Relaxed structures from a DFT study of the etch step (*N)SiF3 + HF(g) + HF(g) → *NH + HF(g) + SiF4(g) (HF breaking the last Si-N back bond, with a second HF as the proton's relay; once the site has reacted with 2 HF) on amorphous Si3N4 with 4.3 NH2 and 4.3 NH per nm²

They can include metastable forms and reference structures, such as a clean host or a free molecule. Learned potentials proposed many of the starting structures, and made any amorphous part.

A slab (F5H30N45Si31), relaxed in r2SCAN+rVV10 with the first 39 atoms held:
111
Lattice="10.7284 0 0 0.5929 10.8538 0 0 0 27.5" pbc="T T F"
H 2.188 4.547 6
H 5.754 2.33 6.18
H 10.494 4.261 6.169
H 3.997 7.335 6.398
H 6.981 8.052 6.417
H 3.483 2.948 6.589
H 6.258 10.457 6.727
H 5.228 4.859 6.786
Si 1.007 4.577 6.898
H 1.956 8.568 7.009
H 10.335 1.802 7.178
N 3.734 6.919 7.282
Si 5.192 1.868 7.478
N 3.711 2.662 7.536
N 8.811 6.255 7.483
H 2.967 10.382 7.474
N 5.474 0.144 7.553
H 8.732 0.884 7.605
H 11.187 8.916 7.608
N 0.959 6.191 7.706
Si 7.428 7.49 7.714
N 8.138 0.096 7.828
Si 4.791 5.75 7.882
Si 2.231 7.385 7.867
N 10.335 8.554 8.019
N 1.193 3.546 8.275
Si 10.277 6.88 8.401
N 3.258 10.443 8.433
Si 10.619 2.415 8.501
N 6.178 6.616 8.522
Si 6.697 0.455 8.707
N 6.376 2.136 8.839
Si 2.889 3.427 8.774
Si 9.291 9.658 8.783
Si 8.696 4.95 8.914
N 7.897 8.588 8.904
N 9.094 3.269 8.985
N 3.942 4.813 9.137
N 2.371 7.853 9.543
Si 2.257 0.784 9.642
N 0.54 1.156 9.59
Si 3.491 9.255 9.628
Si 7.469 3.046 9.84
N 9.797 5.968 9.788
N 7.27 4.748 9.861
N 3.1 2.232 9.978
N 4.988 8.632 9.984
Si 6.656 8.915 10.049
Si 6.444 6.2 10.21
N 7.103 10.539 10.334
N 9.656 10.46 10.308
Si 3.92 5.088 10.826
Si 10.474 0.326 10.9
N 3.386 10.53 10.88
Si 1.973 7.06 11.074
N 7.071 7.575 11.088
N 5.028 6.268 11.229
N 2.288 5.364 11.259
N 7.689 2.577 11.485
Si 10.021 5.789 11.452
Si 8.412 10.361 11.516
Si 3.621 2.44 11.624
N 4.589 3.792 11.636
Si 4.74 7.916 11.585
N 11.11 7.123 11.696
N 0.96 9.816 11.756
N 10.496 4.17 11.863
N 3.054 7.965 12.119
N 4.736 1.271 12.223
N 10.208 1.418 12.183
Si 4.499 10.655 12.249
Si 9.327 2.884 12.292
Si 1.438 4.296 12.389
Si 10.621 8.609 12.358
N 8.964 8.893 12.375
H 1.451 2.034 12.509
N 2.182 2.749 12.511
H 5.061 3.992 12.517
N 8.707 6.047 12.514
N 5.408 9.228 12.493
Si 6.43 1.81 12.566
Si 7.912 7.541 12.578
Si 2.244 9.355 12.782
N 7.339 0.405 12.871
H 10.146 0.924 13.084
H 8.72 5.462 13.341
H 5.751 9.036 13.432
N 3.241 10.529 13.518
H 8.012 10.802 13.779
N 6.155 2.886 13.868
N 1.506 5.125 13.921
N 0.933 8.654 13.891
N 9.033 3.191 13.976
H 2.328 5.713 14.004
N 7.12 7.686 14.092
H 6.963 3.358 14.255
H 9.825 3.639 14.42
H 1.078 7.783 14.396
H 8.806 2.368 14.527
H 0.568 9.434 14.498
H 5.513 2.572 14.583
H 6.792 6.864 14.576
F 10.024 0.01 14.715
H 1.501 4.505 14.723
H 7.543 8.353 14.734
Si 2.607 0.357 15.049
H 9.489 10.412 15.112
F 1.689 1.618 15.237
F 4.064 0.837 15.432
F 8.556 10.024 15.353
F 2.74 10.152 16.119

A slab (F3H28N45Si31), relaxed in r2SCAN+rVV10 with the first 39 atoms held:
107
Lattice="10.7284 0 0 0.5929 10.8538 0 0 0 27.5" pbc="T T F"
H 2.188 4.547 6
H 5.754 2.33 6.18
H 10.494 4.261 6.169
H 3.997 7.335 6.398
H 6.981 8.052 6.417
H 3.483 2.948 6.589
H 6.258 10.457 6.727
H 5.228 4.859 6.786
Si 1.007 4.577 6.898
H 1.956 8.568 7.009
H 10.335 1.802 7.178
N 3.734 6.919 7.282
Si 5.192 1.868 7.478
N 3.711 2.662 7.536
N 8.811 6.255 7.483
H 2.967 10.382 7.474
N 5.474 0.144 7.553
H 8.732 0.884 7.605
H 11.187 8.916 7.608
N 0.959 6.191 7.706
Si 7.428 7.49 7.714
N 8.138 0.096 7.828
Si 4.791 5.75 7.882
Si 2.231 7.385 7.867
N 10.335 8.554 8.019
N 1.193 3.546 8.275
Si 10.277 6.88 8.401
N 3.258 10.443 8.433
Si 10.619 2.415 8.501
N 6.178 6.616 8.522
Si 6.697 0.455 8.707
N 6.376 2.136 8.839
Si 2.889 3.427 8.774
Si 9.291 9.658 8.783
Si 8.696 4.95 8.914
N 7.897 8.588 8.904
N 9.094 3.269 8.985
N 3.942 4.813 9.137
N 2.371 7.853 9.543
Si 2.262 0.789 9.637
N 0.541 1.149 9.588
Si 3.487 9.259 9.635
Si 7.472 3.044 9.831
N 9.794 5.979 9.782
N 7.273 4.745 9.868
N 3.094 2.244 9.986
N 4.988 8.63 9.985
Si 6.655 8.911 10.05
Si 6.443 6.199 10.206
N 9.664 10.443 10.316
N 7.112 10.533 10.343
Si 3.916 5.094 10.827
Si 10.502 0.285 10.899
N 3.41 10.552 10.863
Si 1.966 7.071 11.098
N 7.097 7.563 11.071
N 5.032 6.272 11.234
N 2.287 5.361 11.273
Si 10.031 5.79 11.437
N 7.699 2.555 11.473
Si 8.428 10.337 11.518
Si 3.639 2.441 11.622
N 4.609 3.793 11.62
Si 4.715 7.921 11.584
N 11.107 7.108 11.746
N 10.497 4.152 11.784
N 0.982 9.786 11.75
N 3.057 7.978 12.129
N 4.75 1.265 12.227
N 10.231 1.415 12.168
Si 4.494 10.647 12.238
Si 9.339 2.885 12.257
Si 1.415 4.274 12.382
N 8.961 8.886 12.438
N 2.219 2.758 12.549
H 5.072 4.009 12.498
N 8.732 6.036 12.519
Si 10.65 8.609 12.48
N 5.425 9.226 12.479
Si 6.438 1.809 12.55
H 1.498 2.033 12.554
Si 7.918 7.517 12.557
N 7.389 0.425 12.884
Si 2.203 9.32 12.882
H 10.182 0.937 13.061
H 8.666 5.383 13.29
H 5.719 9.028 13.433
N 3.272 10.514 13.523
H 7.879 10.724 13.721
N 6.175 2.877 13.862
N 9.074 3.26 13.932
N 0.916 8.774 13.925
N 1.306 4.896 13.994
N 7.028 7.583 14.049
H 1.102 5.88 14.098
H 6.941 3.412 14.243
H 9.923 3.648 14.341
H 6.523 6.746 14.312
H 8.739 2.511 14.525
H 5.454 2.652 14.531
H 2.06 4.633 14.613
H 1.016 8.087 14.658
H 7.569 7.897 14.844
Si 2.435 0.436 14.977
F 1.081 1.243 15.068
F 3.607 1.45 15.292
F 2.988 10.291 16.199

A slab (F5H30N45Si31), relaxed in r2SCAN+rVV10 with the first 39 atoms held:
111
Lattice="10.7284 0 0 0.5929 10.8538 0 0 0 27.5" pbc="T T F"
H 2.188 4.547 6
H 5.754 2.33 6.18
H 10.494 4.261 6.169
H 3.997 7.335 6.398
H 6.981 8.052 6.417
H 3.483 2.948 6.589
H 6.258 10.457 6.727
H 5.228 4.859 6.786
Si 1.007 4.577 6.898
H 1.956 8.568 7.009
H 10.335 1.802 7.178
N 3.734 6.919 7.282
Si 5.192 1.868 7.478
N 3.711 2.662 7.536
N 8.811 6.255 7.483
H 2.967 10.382 7.474
N 5.474 0.144 7.553
H 8.732 0.884 7.605
H 11.187 8.916 7.608
N 0.959 6.191 7.706
Si 7.428 7.49 7.714
N 8.138 0.096 7.828
Si 4.791 5.75 7.882
Si 2.231 7.385 7.867
N 10.335 8.554 8.019
N 1.193 3.546 8.275
Si 10.277 6.88 8.401
N 3.258 10.443 8.433
Si 10.619 2.415 8.501
N 6.178 6.616 8.522
Si 6.697 0.455 8.707
N 6.376 2.136 8.839
Si 2.889 3.427 8.774
Si 9.291 9.658 8.783
Si 8.696 4.95 8.914
N 7.897 8.588 8.904
N 9.094 3.269 8.985
N 3.942 4.813 9.137
N 2.371 7.853 9.543
Si 2.255 0.784 9.647
N 0.541 1.154 9.583
Si 3.495 9.25 9.625
Si 7.468 3.046 9.84
N 9.791 5.985 9.785
N 7.275 4.749 9.866
N 3.092 2.237 9.988
N 4.994 8.631 9.981
Si 6.661 8.914 10.052
Si 6.447 6.2 10.209
N 7.108 10.538 10.337
N 9.659 10.464 10.303
Si 3.934 5.077 10.829
Si 10.476 0.331 10.895
N 3.392 10.525 10.884
Si 1.994 7.039 11.088
N 7.079 7.57 11.091
N 5.032 6.268 11.229
N 2.307 5.338 11.297
Si 10.026 5.781 11.437
N 7.696 2.57 11.481
Si 8.423 10.354 11.514
Si 3.664 2.447 11.617
N 4.667 3.777 11.579
Si 4.748 7.915 11.583
N 0.405 7.094 11.731
N 0.966 9.809 11.726
N 10.493 4.153 11.788
N 3.067 7.971 12.11
N 4.762 1.267 12.218
N 10.212 1.414 12.18
Si 4.526 10.654 12.237
Si 9.336 2.879 12.273
Si 1.404 4.263 12.404
Si 10.645 8.602 12.357
N 8.986 8.881 12.367
H 5.092 3.991 12.481
N 8.738 6.047 12.528
N 5.426 9.225 12.485
Si 6.452 1.803 12.564
N 2.289 2.805 12.58
Si 7.93 7.535 12.577
Si 2.269 9.381 12.739
N 7.349 0.391 12.872
H 1.696 2.053 12.916
H 10.167 0.933 13.086
H 8.657 5.385 13.292
H 5.788 9.036 13.418
N 3.265 10.541 13.501
H 8.05 10.806 13.785
N 6.182 2.877 13.871
N 0.966 8.712 13.881
N 9.068 3.238 13.95
N 1.22 4.842 14.014
N 7.136 7.698 14.09
H 6.978 3.377 14.244
H 0.626 5.625 14.238
H 9.935 3.592 14.354
H 8.783 2.444 14.516
H 1.164 7.9 14.454
H 0.603 9.53 14.454
H 5.555 2.559 14.597
H 6.785 6.885 14.574
F 10.102 0.055 14.74
H 1.97 4.731 14.679
H 7.573 8.353 14.734
Si 2.751 0.205 15.092
H 9.556 10.441 15.132
F 1.976 1.537 15.391
F 8.634 10.036 15.36
F 4.26 0.499 15.461
F 2.803 9.964 16.085

A slab (F3H28N45Si31), relaxed in r2SCAN+rVV10 with the first 39 atoms held:
107
Lattice="10.7284 0 0 0.5929 10.8538 0 0 0 27.5" pbc="T T F"
H 2.188 4.547 6
H 5.754 2.33 6.18
H 10.494 4.261 6.169
H 3.997 7.335 6.398
H 6.981 8.052 6.417
H 3.483 2.948 6.589
H 6.258 10.457 6.727
H 5.228 4.859 6.786
Si 1.007 4.577 6.898
H 1.956 8.568 7.009
H 10.335 1.802 7.178
N 3.734 6.919 7.282
Si 5.192 1.868 7.478
N 3.711 2.662 7.536
N 8.811 6.255 7.483
H 2.967 10.382 7.474
N 5.474 0.144 7.553
H 8.732 0.884 7.605
H 11.187 8.916 7.608
N 0.959 6.191 7.706
Si 7.428 7.49 7.714
N 8.138 0.096 7.828
Si 4.791 5.75 7.882
Si 2.231 7.385 7.867
N 10.335 8.554 8.019
N 1.193 3.546 8.275
Si 10.277 6.88 8.401
N 3.258 10.443 8.433
Si 10.619 2.415 8.501
N 6.178 6.616 8.522
Si 6.697 0.455 8.707
N 6.376 2.136 8.839
Si 2.889 3.427 8.774
Si 9.291 9.658 8.783
Si 8.696 4.95 8.914
N 7.897 8.588 8.904
N 9.094 3.269 8.985
N 3.942 4.813 9.137
N 2.371 7.853 9.543
Si 2.263 0.788 9.637
N 0.541 1.149 9.588
Si 3.487 9.259 9.635
Si 7.472 3.044 9.831
N 9.794 5.979 9.783
N 7.273 4.745 9.867
N 3.094 2.243 9.985
N 4.988 8.63 9.985
Si 6.655 8.911 10.05
Si 6.443 6.199 10.206
N 9.664 10.442 10.316
N 7.112 10.533 10.343
Si 3.915 5.095 10.827
Si 10.502 0.284 10.899
N 3.41 10.552 10.863
Si 1.966 7.071 11.098
N 7.097 7.563 11.071
N 5.032 6.273 11.234
N 2.287 5.362 11.272
Si 10.031 5.79 11.438
N 7.699 2.556 11.473
Si 8.428 10.337 11.519
Si 3.638 2.441 11.622
N 4.607 3.793 11.622
Si 4.715 7.921 11.584
N 11.107 7.109 11.746
N 10.497 4.153 11.786
N 0.982 9.786 11.751
N 3.057 7.978 12.128
N 4.749 1.265 12.227
N 10.232 1.415 12.167
Si 4.493 10.648 12.238
Si 9.339 2.885 12.258
Si 1.416 4.274 12.382
N 8.96 8.886 12.438
H 1.49 2.034 12.538
N 2.216 2.756 12.546
H 5.072 4.01 12.499
N 8.732 6.037 12.519
Si 10.65 8.609 12.481
N 5.425 9.227 12.479
Si 6.438 1.81 12.551
Si 7.918 7.517 12.557
N 7.389 0.425 12.884
Si 2.203 9.32 12.883
H 10.19 0.939 13.062
H 8.666 5.384 13.291
H 5.719 9.028 13.433
N 3.272 10.513 13.523
H 7.881 10.725 13.722
N 6.174 2.876 13.863
N 9.072 3.257 13.933
N 0.916 8.774 13.925
N 1.315 4.897 13.993
N 7.027 7.583 14.049
H 1.115 5.883 14.098
H 6.94 3.41 14.246
H 9.921 3.642 14.344
H 6.524 6.744 14.311
H 8.737 2.505 14.522
H 5.449 2.654 14.529
H 2.071 4.63 14.608
H 1.016 8.088 14.659
H 7.566 7.899 14.844
Si 2.433 0.438 14.976
F 1.075 1.238 15.067
F 3.601 1.458 15.289
F 2.993 10.294 16.199

A slab (F5H30N45Si31), relaxed in r2SCAN+rVV10 with the first 39 atoms held:
111
Lattice="10.7284 0 0 0.5929 10.8538 0 0 0 27.5" pbc="T T F"
H 2.188 4.547 6
H 5.754 2.33 6.18
H 10.494 4.261 6.169
H 3.997 7.335 6.398
H 6.981 8.052 6.417
H 3.483 2.948 6.589
H 6.258 10.457 6.727
H 5.228 4.859 6.786
Si 1.007 4.577 6.898
H 1.956 8.568 7.009
H 10.335 1.802 7.178
N 3.734 6.919 7.282
Si 5.192 1.868 7.478
N 3.711 2.662 7.536
N 8.811 6.255 7.483
H 2.967 10.382 7.474
N 5.474 0.144 7.553
H 8.732 0.884 7.605
H 11.187 8.916 7.608
N 0.959 6.191 7.706
Si 7.428 7.49 7.714
N 8.138 0.096 7.828
Si 4.791 5.75 7.882
Si 2.231 7.385 7.867
N 10.335 8.554 8.019
N 1.193 3.546 8.275
Si 10.277 6.88 8.401
N 3.258 10.443 8.433
Si 10.619 2.415 8.501
N 6.178 6.616 8.522
Si 6.697 0.455 8.707
N 6.376 2.136 8.839
Si 2.889 3.427 8.774
Si 9.291 9.658 8.783
Si 8.696 4.95 8.914
N 7.897 8.588 8.904
N 9.094 3.269 8.985
N 3.942 4.813 9.137
N 2.371 7.853 9.543
Si 2.247 0.783 9.649
N 0.529 1.148 9.6
Si 3.493 9.253 9.628
Si 7.468 3.048 9.837
N 9.792 5.979 9.78
N 7.274 4.751 9.86
N 3.077 2.241 9.992
N 4.992 8.629 9.977
Si 6.659 8.913 10.051
Si 6.451 6.202 10.206
N 9.668 10.417 10.326
N 7.111 10.535 10.341
Si 3.934 5.082 10.828
Si 10.47 0.321 10.923
N 3.383 10.528 10.882
Si 1.99 7.046 11.079
N 7.097 7.568 11.082
N 5.04 6.269 11.228
N 2.306 5.347 11.285
Si 10.033 5.79 11.43
N 7.691 2.594 11.481
Si 8.413 10.325 11.531
Si 3.648 2.449 11.62
N 4.647 3.781 11.594
Si 4.739 7.914 11.578
N 0.396 7.114 11.699
N 10.505 4.165 11.789
N 0.955 9.834 11.832
N 3.066 7.97 12.103
N 4.749 1.263 12.199
N 10.187 1.431 12.188
Si 4.512 10.648 12.237
Si 9.326 2.909 12.263
Si 1.414 4.29 12.405
Si 10.646 8.589 12.409
N 8.984 8.87 12.435
Si 6.438 1.799 12.547
H 5.088 3.987 12.489
N 8.754 6.046 12.532
N 5.425 9.222 12.469
N 2.271 2.809 12.592
Si 7.924 7.518 12.578
H 1.612 2.063 12.806
Si 2.266 9.34 12.808
N 7.282 0.351 12.867
H 10.069 0.964 13.093
H 8.628 5.352 13.261
H 5.779 9.04 13.405
N 3.281 10.508 13.533
H 7.825 0.255 13.728
N 6.186 2.872 13.855
N 9.048 3.277 13.939
N 1.014 8.537 13.908
N 1.305 5.009 13.975
N 7.057 7.603 14.064
H 6.988 3.369 14.222
H 1.272 7.596 14.208
H 9.913 3.629 14.34
H 0.447 5.419 14.31
H 8.813 2.455 14.495
H 6.651 6.763 14.451
H 5.554 2.565 14.58
H 1.841 4.607 14.73
F 9.258 0.514 14.762
H 7.477 8.159 14.796
H 0.734 9.106 14.768
Si 2.723 0.287 15.088
F 4.081 1.069 15.3
F 1.575 1.323 15.366
H 10.473 10.664 15.451
F 11.105 9.925 15.975
F 3.271 10.026 16.191

A slab (F3H28N45Si31), relaxed in r2SCAN+rVV10 with the first 39 atoms held:
107
Lattice="10.7284 0 0 0.5929 10.8538 0 0 0 27.5" pbc="T T F"
H 2.188 4.547 6
H 5.754 2.33 6.18
H 10.494 4.261 6.169
H 3.997 7.335 6.398
H 6.981 8.052 6.417
H 3.483 2.948 6.589
H 6.258 10.457 6.727
H 5.228 4.859 6.786
Si 1.007 4.577 6.898
H 1.956 8.568 7.009
H 10.335 1.802 7.178
N 3.734 6.919 7.282
Si 5.192 1.868 7.478
N 3.711 2.662 7.536
N 8.811 6.255 7.483
H 2.967 10.382 7.474
N 5.474 0.144 7.553
H 8.732 0.884 7.605
H 11.187 8.916 7.608
N 0.959 6.191 7.706
Si 7.428 7.49 7.714
N 8.138 0.096 7.828
Si 4.791 5.75 7.882
Si 2.231 7.385 7.867
N 10.335 8.554 8.019
N 1.193 3.546 8.275
Si 10.277 6.88 8.401
N 3.258 10.443 8.433
Si 10.619 2.415 8.501
N 6.178 6.616 8.522
Si 6.697 0.455 8.707
N 6.376 2.136 8.839
Si 2.889 3.427 8.774
Si 9.291 9.658 8.783
Si 8.696 4.95 8.914
N 7.897 8.588 8.904
N 9.094 3.269 8.985
N 3.942 4.813 9.137
N 2.371 7.853 9.543
Si 2.262 0.789 9.637
N 0.541 1.149 9.588
Si 3.487 9.259 9.635
Si 7.471 3.044 9.831
N 9.794 5.979 9.782
N 7.273 4.745 9.868
N 3.093 2.244 9.986
N 4.989 8.631 9.985
Si 6.656 8.911 10.051
Si 6.444 6.199 10.206
N 9.664 10.442 10.316
N 7.113 10.533 10.344
Si 3.917 5.094 10.827
Si 10.503 0.285 10.9
N 3.41 10.552 10.862
Si 1.966 7.07 11.099
N 7.099 7.563 11.071
N 5.033 6.273 11.233
N 2.289 5.361 11.277
Si 10.03 5.79 11.437
N 7.699 2.555 11.473
Si 8.428 10.337 11.519
Si 3.641 2.442 11.622
N 4.613 3.793 11.618
Si 4.715 7.92 11.584
N 11.106 7.108 11.746
N 10.497 4.153 11.785
N 0.982 9.787 11.752
N 3.057 7.977 12.129
N 4.75 1.265 12.226
N 10.233 1.415 12.169
Si 4.495 10.647 12.235
Si 9.34 2.885 12.258
Si 1.414 4.275 12.385
N 8.96 8.886 12.441
H 5.072 4.011 12.497
N 8.73 6.035 12.519
Si 10.65 8.609 12.481
N 5.426 9.227 12.478
Si 6.438 1.81 12.55
H 1.507 2.035 12.575
N 2.225 2.763 12.555
Si 7.918 7.516 12.56
N 7.39 0.426 12.883
Si 2.203 9.32 12.883
H 10.187 0.936 13.062
H 8.667 5.382 13.291
H 5.706 9.025 13.435
N 3.275 10.512 13.521
H 7.885 10.728 13.723
N 6.175 2.877 13.862
N 9.073 3.257 13.933
N 0.917 8.772 13.926
N 1.295 4.894 13.995
N 7.026 7.577 14.05
H 1.037 5.865 14.103
H 6.942 3.411 14.245
H 9.924 3.639 14.344
H 6.559 6.727 14.339
H 8.736 2.507 14.523
H 5.453 2.653 14.531
H 2.066 4.67 14.609
H 1.022 8.082 14.656
H 7.528 7.961 14.839
Si 2.467 0.412 14.991
F 1.111 1.211 15.118
F 3.639 1.428 15.296
F 3.055 10.248 16.199

A slab (F5H30N45Si31), relaxed in r2SCAN+rVV10 with the first 39 atoms held:
111
Lattice="10.7284 0 0 0.5929 10.8538 0 0 0 27.5" pbc="T T F"
H 2.188 4.547 6
H 5.754 2.33 6.18
H 10.494 4.261 6.169
H 3.997 7.335 6.398
H 6.981 8.052 6.417
H 3.483 2.948 6.589
H 6.258 10.457 6.727
H 5.228 4.859 6.786
Si 1.007 4.577 6.898
H 1.956 8.568 7.009
H 10.335 1.802 7.178
N 3.734 6.919 7.282
Si 5.192 1.868 7.478
N 3.711 2.662 7.536
N 8.811 6.255 7.483
H 2.967 10.382 7.474
N 5.474 0.144 7.553
H 8.732 0.884 7.605
H 11.187 8.916 7.608
N 0.959 6.191 7.706
Si 7.428 7.49 7.714
N 8.138 0.096 7.828
Si 4.791 5.75 7.882
Si 2.231 7.385 7.867
N 10.335 8.554 8.019
N 1.193 3.546 8.275
Si 10.277 6.88 8.401
N 3.258 10.443 8.433
Si 10.619 2.415 8.501
N 6.178 6.616 8.522
Si 6.697 0.455 8.707
N 6.376 2.136 8.839
Si 2.889 3.427 8.774
Si 9.291 9.658 8.783
Si 8.696 4.95 8.914
N 7.897 8.588 8.904
N 9.094 3.269 8.985
N 3.942 4.813 9.137
N 2.371 7.853 9.543
Si 2.277 0.792 9.635
N 0.554 1.153 9.581
Si 3.483 9.26 9.641
Si 7.465 3.053 9.825
N 9.8 5.97 9.78
N 7.268 4.748 9.858
N 3.11 2.245 9.982
N 4.986 8.636 9.985
Si 6.65 8.917 10.044
Si 6.439 6.204 10.209
N 7.116 10.538 10.34
N 9.668 10.464 10.303
Si 3.916 5.092 10.829
Si 10.525 0.264 10.877
N 3.42 10.562 10.863
Si 1.966 7.07 11.112
N 7.077 7.577 11.068
N 5.026 6.273 11.229
N 2.293 5.355 11.309
Si 10.013 5.8 11.44
N 7.712 2.585 11.487
Si 8.436 10.34 11.506
Si 3.662 2.441 11.616
N 4.642 3.789 11.604
Si 4.724 7.923 11.589
N 0.99 9.771 11.732
N 10.477 4.153 11.809
N 11.101 7.102 11.751
N 10.26 1.403 12.147
N 3.062 7.983 12.127
N 4.763 1.264 12.238
Si 9.361 2.857 12.173
Si 4.493 10.647 12.251
Si 1.411 4.27 12.417
N 8.962 8.895 12.404
N 2.251 2.77 12.542
H 5.061 4.033 12.495
N 8.672 6.02 12.464
Si 10.648 8.607 12.486
N 5.426 9.229 12.492
Si 6.443 1.819 12.571
H 1.558 2.026 12.613
Si 7.909 7.532 12.551
N 7.419 0.442 12.879
Si 2.198 9.313 12.891
H 10.167 0.893 13.019
H 8.702 5.551 13.364
H 5.707 9.002 13.445
N 3.261 10.521 13.522
H 7.868 10.714 13.693
N 6.212 2.843 13.914
N 0.905 8.789 13.921
N 9.208 2.976 14.009
N 1.205 4.768 14.043
N 7.065 7.617 14.059
H 6.772 3.622 14.231
H 0.633 5.559 14.316
H 8.75 2.156 14.404
H 10.173 3.018 14.361
H 8.732 3.845 14.449
H 6.833 6.707 14.446
H 5.42 2.672 14.516
H 1.985 4.657 14.676
H 0.945 8.101 14.661
H 7.629 8.081 14.763
Si 2.399 0.452 14.969
F 1.035 1.263 15.005
F 8.128 4.995 15.054
F 3.555 1.48 15.286
H 9.124 5.95 15.291
F 9.852 6.623 15.303
F 2.916 10.329 16.2

A slab (F3H28N45Si31), relaxed in r2SCAN+rVV10 with the first 39 atoms held:
107
Lattice="10.7284 0 0 0.5929 10.8538 0 0 0 27.5" pbc="T T F"
H 2.188 4.547 6
H 5.754 2.33 6.18
H 10.494 4.261 6.169
H 3.997 7.335 6.398
H 6.981 8.052 6.417
H 3.483 2.948 6.589
H 6.258 10.457 6.727
H 5.228 4.859 6.786
Si 1.007 4.577 6.898
H 1.956 8.568 7.009
H 10.335 1.802 7.178
N 3.734 6.919 7.282
Si 5.192 1.868 7.478
N 3.711 2.662 7.536
N 8.811 6.255 7.483
H 2.967 10.382 7.474
N 5.474 0.144 7.553
H 8.732 0.884 7.605
H 11.187 8.916 7.608
N 0.959 6.191 7.706
Si 7.428 7.49 7.714
N 8.138 0.096 7.828
Si 4.791 5.75 7.882
Si 2.231 7.385 7.867
N 10.335 8.554 8.019
N 1.193 3.546 8.275
Si 10.277 6.88 8.401
N 3.258 10.443 8.433
Si 10.619 2.415 8.501
N 6.178 6.616 8.522
Si 6.697 0.455 8.707
N 6.376 2.136 8.839
Si 2.889 3.427 8.774
Si 9.291 9.658 8.783
Si 8.696 4.95 8.914
N 7.897 8.588 8.904
N 9.094 3.269 8.985
N 3.942 4.813 9.137
N 2.371 7.853 9.543
Si 2.263 0.789 9.636
N 0.541 1.149 9.587
Si 3.487 9.26 9.635
Si 7.471 3.044 9.831
N 9.794 5.979 9.783
N 7.272 4.745 9.866
N 3.094 2.244 9.985
N 4.988 8.631 9.986
Si 6.655 8.911 10.05
Si 6.443 6.199 10.206
N 9.664 10.443 10.316
N 7.112 10.533 10.343
Si 3.915 5.095 10.827
Si 10.502 0.284 10.899
N 3.41 10.553 10.863
Si 1.965 7.071 11.098
N 7.098 7.563 11.07
N 5.032 6.273 11.233
N 2.286 5.363 11.271
Si 10.03 5.79 11.438
N 7.699 2.556 11.474
Si 8.428 10.337 11.518
Si 3.638 2.441 11.623
N 4.606 3.794 11.622
Si 4.714 7.921 11.585
N 11.106 7.108 11.748
N 10.497 4.153 11.787
N 0.982 9.786 11.75
N 3.056 7.978 12.128
N 4.75 1.265 12.227
N 10.232 1.415 12.166
Si 4.494 10.648 12.238
Si 9.34 2.886 12.258
Si 1.417 4.275 12.382
N 8.96 8.886 12.439
H 1.489 2.034 12.534
N 2.215 2.755 12.546
H 5.072 4.01 12.499
N 8.726 6.033 12.515
Si 10.649 8.61 12.481
N 5.425 9.226 12.481
Si 6.438 1.81 12.551
Si 7.918 7.517 12.557
N 7.39 0.426 12.883
Si 2.203 9.32 12.883
H 10.191 0.939 13.061
H 8.676 5.391 13.297
H 5.709 9.026 13.437
N 3.272 10.514 13.523
H 7.886 10.727 13.723
N 6.175 2.878 13.863
N 9.075 3.254 13.934
N 0.915 8.776 13.926
N 1.32 4.9 13.993
H 1.128 5.887 14.098
N 7.032 7.579 14.052
H 6.942 3.41 14.245
H 9.922 3.641 14.346
H 6.566 6.728 14.338
H 8.742 2.5 14.523
H 5.453 2.655 14.531
H 2.075 4.628 14.607
H 1.014 8.092 14.662
H 7.555 7.945 14.836
Si 2.436 0.436 14.978
F 1.08 1.239 15.072
F 3.606 1.452 15.292
F 2.994 10.289 16.198
